Computed values

When an ordered monolayer of the thiol C11H22S (R-SH → RS* + ½ H2, R = undec-10-enyl) on bare Cu(111) (4.55 molecules per nm², 1 per cell) is calculated with rev-vdW-DF2 (remark: this kind of calculation missed its lab check; without the metal adatoms that real thiolates bind; such tilts were far too large), the angle between the chain axis and the surface normal is 37 deg.
We ran r2SCAN+rVV10 on the reaction MoO2(acac)2 → C10H13MoO6* + H* (by C-H scission; MoO2(acac)2 = bis(acetylacetonato)dioxomolybdenum) at a full inhibitor layer of bis(dimethylamino)dimethylsilane (bound by SiMe2(NMe2)2 → SiC6H17N2* + ½ H2; 2.0 per nm²), less one molecule per cell, on Mo(110) (clean surface) (1.54 nm² cell) and found that its transition-state Bader charge of the reacting Mo atom is 0.23 e, its transition-state Bader charge of the reacting C atom is -0.22 e and its transition-state Bader charge of the reacting H atom is -0.19 e.
We ran HSE06 on r2SCAN+rVV10 geometries on Al/V-codoped ZrO₂ in the antipolar Pbca phase, 9.38 cation% Al and 9.38 cation% V (stress-free, one quasi-random Zr26Al3V3O64 cell) (remark: not checked against measurements; the polar phase is strongly distorted) and found that its highest occupied electronic level measured from that of the polar Pca2_1 structure, with energies lined up at the anions is 0.18 eV and its CBM relative to the polar Pca21 phase's CBM, anion-aligned is 0.03 eV.
We ran ωB97M-V//r2SCAN+rVV10 on the reaction Ga (adatom) + Al (top layer) → Ga (top layer) + Al (adatom) (incorporation of an adatom) on bare AlN(101̄0) (1.23 nm² cell) (remark: not checked against measurements) and found that its incorporation energy, with negative values meaning that incorporation is favored is 1.56 eV.
We ran DD-PBE0 on an interstitial O₂ molecule in 2:1:1 amorphous In-Ga-Zn oxide (ratio In:Ga:Zn) (at a site beside a void where it rests at charge 0 as a triplet O2 molecule, with O bonded to In at 2.54 Å, In at 2.57 Å, and O bonded to no metal, Fermi level at the conduction band minimum, against O2 gas) (remark: a learned potential made the glass; not checked against measurements, and a related check on crystals missed; without dispersion; one site in one model; includes a lasting rearrangement of the glass) and found that its charged-state formation energy (q = -2) is -0.68 eV.
When the gas-phase reaction cyclo[C(CH3)CH2CH2CH2CH] → cyclo[C(CH3)CH2CH2CHCH] + H is calculated with a collision-limit estimate on ωB97M-V//PBE0-D3(BJ) with Lindemann falloff (remark: not checked against measurements), the upper bound on the rate constant as log10(k/s⁻¹), 300 °C, 100 Pa N₂ is -15.0.
When the ligand transfer F* + Hacac → acac* + HF, which hands acac to a top Al atom (originally bonded to 4 F and 2 O) on a-AlOF (1.39 nm² cell) is calculated with RPBE//r2SCAN+rVV10 (remark: not checked against measurements; one site of one small amorphous model; other bonds change too; the product has a lower form; the starting site has a lower form), the overall reaction energy, separated reactants to separated products is 1.44 eV.
We ran DFT-PBEsol on the Σ17 (334)[1-10] symmetric tilt grain boundary in CsCl-type RhAl (remark: not checked against measurements; a lower structure may exist) and found that its specific grain boundary energy is 1.706 J m-2.
We ran r2SCAN on r2SCAN+rVV10 geometries on one Xe atom in Si₄O₅N₂ (amorphous) (at one cell's bottleneck, in a ring of 7 Si, 2 N and 5 O atoms, centred 1.6 Å from the nearest atom of the undisturbed glass, closest contact Xe to O 2.56 Å) (remark: not checked against measurements; a learned potential made the glass) and found that its overall permeation barrier along the optimal minimum-energy path (MEP) through the glass, referenced to the isolated gas species is 5.88 eV and its diffusion energy barrier ΔE_diff (top of the easiest pathway through the glass, with the lowest-energy site as zero) is 4.87 eV.
When the 10 non-hydroxyl O atoms (those within 4 Å of the defect) at interstitial H (charge -1; as a hydroxyl; nearest metals Ga at 2.4 Å, In at 2.4 Å, Zn at 2.4 Å, In at 2.7 Å and Ga at 3.4 Å) in a-InGaZnO₄ cooled at a rate of 3 × 10¹² K/s is calculated with DFT-r2SCAN (remark: not checked against measurements; a learned potential made the glass; metals trap two of the electrons, and in HSE06 such forms are almost never as stable as charge +1; includes a lasting rearrangement of the glass; without the cell's charged background, about 0.2 eV higher per unit of positive charge), the mean initial-state ΔEB(O 1s) relative to the same atoms with no defect is -0.17 eV.
We ran RPBE ΔSCF on r2SCAN+rVV10 geometries on a Cl atom (bonded to Zr, and to 2 Ni of the surface) of intact adsorbed ZrCl4 on bare NiSi (010) substrate (Pnma axes, b < a, c) (coverage 0.89 per nm²) (remark: its lab check passed, but had no case like this; the thin slab distorts; the surface is metastable, as it has a lower form; a bond of the surface opens) and found that its Fermi-referenced Cl 2p3/2 XPS binding energy calibrated to a single measured peak is 199.23 eV.
When the complex formed by Ti replacing Zr and an O self-interstitial (Ti_Zr–Oᵢ) in monoclinic ZrO₂ in #14 (charge 0, C1 symmetry) is calculated with RPBE at r2SCAN's lattice (remark: the structure may be metastable in r2SCAN), the O-O bond distance at the defect site is 1.482 Å.
We ran PBEsol on r2SCAN geometries on substitutional O on the As sublattice at an anti-phase boundary on (110) in cubic AlAs (aluminum arsenide) in #216 (after sliding sideways from the ideal structure, charge +1) (remark: not checked against measurements; the reference site may not be converged; the charge may not stay on the guest) and found that its segregation energy at the site closest to the fault plane (negative = bound) is -0.653 eV.
When a C vacancy (V_C) in 3C-SiC (in its lowest form at each charge) is calculated with DFT-r2SCAN (remark: not checked against measurements), the relaxation volume (charge state +2, electron reservoir at the VBM) is -0.1 Å³, the trace of the relaxation volume tensor for q = +2, EF at the CBM is -1.0 Å³, the slope of defect formation energy vs. (001) biaxial tensile strain, charge state +2, Fermi level at VBM is 1 meV/% and the formation energy change per unit tensile strain under [110] uniaxial stress, q = +2, EF at the valence band maximum is 1 meV/%.
When the reaction [C4H7O]* + Ru(EtCp)2 → EtCp* + [C4H7O]Ru(EtCp)* (Ru(EtCp)2 = bis(ethylcyclopentadienyl)ruthenium) at a full inhibitor layer of butanal (bound by butanal → C4H7O* + ½ H2; 5.6 per nm²) on bare TiN(100) surface (1.78 nm² cell) is calculated with optB88-vdW//r2SCAN+rVV10 (remark: not checked against measurements; a structure isn't fully relaxed; from a constrained structure, not a true saddle), the energy of the transition state with respect to the separated reactants is 6.81 eV and the transition-state energy relative to the adsorbed state is 7.87 eV.
We ran RPBE//rev-vdW-DF2 on AlCpCl adsorbed on Al-terminated θ-CuAl2(001) (remark: the same calculation in rev-vdW-DF2 missed its lab check) and found that its ΔE_form (ref. Al(s), CH₄(g), HCl(g), H₂(g)) is 5.01 eV.
When the gas-phase electron-impact dissociative ionization e + CF₃CHFCHF₂ → CHF₂CHF⁺ + CF₃ + 2e (parent molecule: 1,1,1,2,3,3-hexafluoropropane) is calculated with r2SCAN-D4//ωB97X-D3(BJ), the minimum energy thermochemically required for the reaction at 0 K is 13.06 eV.
We ran scalar-relativistic Hartree-Fock on an isolated neutral Na–V atom pair (lowest electronic state found, head-on collision, by centre-of-mass energy) (remark: not checked against measurements) and found that its distance of closest approach at 1 eV is 2.370 Å, its distance of closest approach at 3 eV is 1.892 Å, its distance of closest approach at 10 eV is 1.450 Å, its distance of closest approach at 30 eV is 1.168 Å, its distance of closest approach at 100 eV is 0.874 Å and its distance of closest approach at 300 eV is 0.609 Å.
When Fe replacing Hf (Fe_Hf) in m-HfO₂ (charge -2, spin 2, about C1 symmetry, nucleus: O with 2 Hf at 1.96 to 2.05 Å and 1 Fe at 2.09 Å, 2.09 Å from the atom with the most spin) is calculated with DFT-HSE06, the p-orbital spin population in the atom's PAW sphere is 0.026 electrons.
When the reaction NH3* → NH2* + H* on Rh(111) precovered with 1.9 acac per nm² (1.57 nm² cell, acac: acetylacetonate) is calculated with optB88-vdW//rev-vdW-DF2 (remark: the same calculation in rev-vdW-DF2 missed its lab check on clean surfaces' barriers; the clean surface's cell may differ in width), the ETS(covered) − ETS(clean), both relative to the gas phase is -0.04 eV.
We ran ωB97X-D3(BJ) on gaseous AlBr3(CO)⁺ (doublet, cation of: tribromo(carbonyl)aluminium) and found that its smallest aluminum–bromine internuclear separation (central atom to ligand) is 2.178 Å, its largest Al–Br separation between centre and ligand is 2.301 Å, its d(Al–C) is 2.150 Å, its smallest ∠(Br–Al–Br) is 79 deg, its largest ∠Br–Al–Br is 132 deg and its min ∠Br-Al-C is 102 deg.
We ran transition-state theory on r2SCAN+rVV10 on the reaction C4H9S* → C4H9* + S* at a full inhibitor layer of butanethiol (bound by BuSH → C4H9S* + ½ H2; 5.7 per nm²) on bare Ru(0001) (1.57 nm² cell) (remark: this method missed its lab check on layers' densities and losses) and found that its Arrhenius activation energy of the forward reaction at 250 °C is 0.70 eV, its log10(A/s⁻¹) for the forward reaction at 250 °C is 13.1, its log10[k₊ (s⁻¹)] for the forward reaction at 250 °C is 6.3 and its lg(rf / s⁻¹) per site, reverse reaction excluded, T = 250 °C is 6.3.
When an O atom (in C6H15O3Si; bonded to C and Si; accepting an H bond from O) of reacted Si(OEt)4 (split into C6H15O3Si (on O) and C2H5O (on Si)) on dehydrated a-SiO₂ (strained, exposed Si sites, 1.4 free OH nm⁻²) (coverage 0.69 per nm²) is calculated with r2SCAN+rVV10 (remark: one small patch, and a learned potential made the glass; the surface is metastable, as it has a lower form; other products may be lower), the d_O-C is 1.44 Å, the d_O-Si is 1.62 Å, the H···A contact length of the accepted hydrogen bond (D = O) is 1.69 Å and the height h above the top non-H atom of the adsorbate-free slab is 0.3 Å.
We ran DFT-r2SCAN on F segregated at the Σ5 (210)[001] symmetric tilt grain boundary in fcc Ir (one solute atom per 0.83 nm²) (remark: only its sign was checked against measurements; a lower, rearranged form isn't counted; the fracture surfaces are metastable) and found that its change in Griffith work of interfacial separation per solute atom (Rice-Wang, negative if embrittling), solute at the energetically preferred site on either fracture surface is -3.45 eV and its ΔW_sep per unit area with the solute on its preferred fracture surface, at the most stable site is -0.67 J m-2.